First-principles data

α-cristobalite SiO2(101) with 4.9 single silanols per nm², reaction O-Mo(NtBu)2(NMe2)* + H2O → O-Mo(NtBu)(NHtBu)(NMe2)(OH)* (addition across a double bond; following O-H* + Mo(NtBu)2(NMe2)2 → O-Mo(NtBu)2(NMe2)* + HNMe2; the grafted Mo is bonded to one O of the surface), 1.63 nm² cell; rev-vdW-DF2//r2SCAN+rVV10 (remark: not checked against measurements); ΔE_ads before reaction (negative if bound) -0.69 eV; energy of reaction, from isolated reactants to product -0.50 eV; energy of reaction from isolated reactants to product, at the best site identified -0.62 eV